DFT (r2SCAN) gives BiSc₃O₆ (Ia3̄) a density of 5.57 g/cm³, an energy above competing phases of 91 meV/atom and a cohesive energy of 6.25 eV/atom. r2SCAN+rVV10 gives the (100) surface of P2O3 (P21) (remark: perhaps lowered by a distortion) a surface energy of 0.9 J/m2. hybrid DFT (HSE06) gives Sm2Zr2O5SeS (P4/nmm) (remark: 4f levels left out) a calculated band gap of 2.7 eV. the study of a defect (r2SCAN, against HSE06's band edges) predicts that P replacing S in Mg₄HgS₅ (I4̄) has a defect's formation energy in mid-gap, under the growth that favours it of 2.67 eV. G0W0 with spin-orbit coupling gives InGa₂AlAs₄ (I4̄2m) a calculated band gap of 1.4 eV. DFT (r2SCAN) predicts that Mn₅GeB₂ (I4/mcm) has a density of 7.11 g/cm³, an energy above competing phases of 53 meV/atom, a cohesive energy of 4.30 eV/atom and a states at Fermi level of 0.55 per eV per atom. DFT (r2SCAN) gives Ba₃Sc₁₀Ru₈ (Cmcm) (remark: the magnetic order is undecided) a largest atomic moment of 0.15 μB, a magnetisation of 0.00 T, a size of the spin polarisation at Fermi level of 0.00 % and a lead of parallel spins over the best other order of -1 meV per magnetic atom. hybrid DFT (HSE06) predicts that LuSeI (Pmmn) has a net magnetic moment of 0.0 μB/atom. DFT (r2SCAN) predicts that Y3Si2 (Cmmm) has a bulk modulus of 73 GPa. r2SCAN+rVV10 predicts that a neutral O vacancy in Li2SiTeO6 (R3) (O-rich) has a formation energy of 2.9 eV. r2SCAN+rVV10 predicts that Mg2SnTe2I2 (P-3m1) has a density of 5.06 g/cm³ and a cohesive energy of 3.00 eV/atom. DFT (r2SCAN) predicts that Ni6Pd2Hg2Zn5Al2 (Cmmm) has a net magnetic moment of 0.0 μB/atom.